[HSE06 hybrid DFT] Pd4Al (space group P2_13, #198), (001) slab, 13.2 Å thick film: vacuum work function = 4.60 eV
[vdW-DF2] VIr2 (space group I4_1/amd, #141), (101) slab, 3.7 Å thick film: vacuum work function = 5.05 eV
[DFT (PBEsol)] FeCo5 (space group Cmmm), (010) surface, 15.8 Å film: vacuum work function = 4.71 eV
[BEEF-vdW] Heusler ScNi2Ga, (110) slab, 4.2 Å thick film: vacuum work function = 3.64 eV
[r2SCAN meta-GGA] IrRh3 (space group Pm-3m), (111) surface, 4.4 Å film: vacuum work function = 5.31 eV
[DFT (PBEsol)] SrAu2Zn2 (space group P4/nmm, #129), (100) slab, 9.0 Å thick film: vacuum work function = 3.64 eV
[DFT (PBEsol)] half-Heusler CaAuBi, (110) slab, 19.4 Å thick film: vacuum work function = 3.49 eV
[rev-vdW-DF2] Cu3Al (space group P3m1, #156), (11-20) slab, 5.3 Å thick film: vacuum work function = 4.50 eV